Calculated properties

1. amorphous SiO2 with 4.1 F per nm², etch step (*O)SiF3 + Cl(g) → *O• + SiClF3(g) (Cl• breaking the last Si-O back bond, from the Si side; once the site has reacted with 1 HF), at a site where one Si atom starts bonded to F at 1.56, F at 1.56, F at 1.57, O at 1.60 Å, 1.45 nm² cell: ωB97M-V//r2SCAN+rVV10 (remark: r2SCAN+rVV10 missed its lab check on barriers; one patch of a glass that a learned potential made; one site of one small amorphous model; semilocal DFT tends to lower or remove radicals' barriers; the surface is metastable, as it has a lower form) Ea from the adsorbed state 1.33 eV, reverse barrier height referenced to the adsorbed products 0.06 eV, highest overall barrier between any state and a later state, with the desorption step counted 1.60 eV